| compound | space group | functional | remark | result |
|---|---|---|---|---|
| Ag2CdPbS4 | I-42m | DFT-PBEsol | - | minimum optical phonon frequency ω_min at the Γ point (imaginary modes negative) 37.27 1/cm |
| TlInSeBr6 | I-4 | hybrid DFT (HSE06) | - | crystal density 4.933 g/cm3; average nearest-neighbor distance ⟨dNN⟩ 2.774 Å; unit-cell parameter a 7.383 Å; length of lattice vector c 10.84 Å; average nearest-neighbor distance around Tl (CN = 12) 3.748 Å; average nearest-neighbor distance around In (CN = 12) 3.747 Å |
| AgRbTe | P4/nmm | BEEF-vdW | doubtful | hole eff. mass (directional harmonic avg.) 0.393 m₀ |
| ordered SnS1.5Te0.25Se0.25 | Cm | r2SCAN+D3(BJ) | - | atomic volume 25 Å3/atom |